| Crystal | Method | Result |
|---|---|---|
| Si/amorphous Ti₀.₅₀Si₀.₅₀ interface (sample 9) with Sn in place of Si at site 4 of layer 2 (neighboring atoms: 2 Ti and 4 Si) | HSE06 + SOC | E_seg (bulk → site) -0.573 eV; change in electron barrier height (ΔΦB,n) 0.189 eV |
| substitutional tin impurity at the a-Ti₀.₅₀(Si,Ge)0.50-on-Si₀.₅Ge₀.₅ contact (sample 13, atomic plane 2, Si site 1, first shell of 1 Ge and 3 Si) | PET-MAD (a learned potential, unrelaxed) | E_seg (bulk → site) 0.0633 eV |